First-principles data

intermetallic La3Lu (No. 44) by MACE-MPA-0 (machine-learned potential) -> V/N 35.1 Å³/atom
intermetallic Nb2Re (No. 69) by TPSS -> density of states within about 0.4 eV of the Fermi energy 0.628 states/eV per atom
LaPt2GeSi (No. 129) by DFT-PBE -> V/N 19.1 Å³/atom
GaSe (gallium selenide), 2D slab by revPBE+D3(BJ) (remark: doubtful: it includes the strain energy of another functional's geometry) -> formation energy per atom -0.46 eV per atom